DFT results

## Pt₂Ni₃B₂ (space group C2/m, monoclinic)
PBEsol results
bulk elastic modulus: 264 GPa

## LiCr₂IO₆ (space group R3, rhombohedral)
HSE06 results
calculated electronic band gap: 2.8 eV

## Cs₄KH₅, (112̄0)-oriented film, about 9 Å thick (on the ordered crystal's own axes), with Rb for the outermost Cs
HSE06 results
calculated electronic band gap: 3.1 eV

## Co₄CuPt₃Ni₆ (space group P1, triclinic)
HSE06 results
remark: doubtful: it includes the strain energy of another functional's geometry
formation energy: -0.2 eV/atom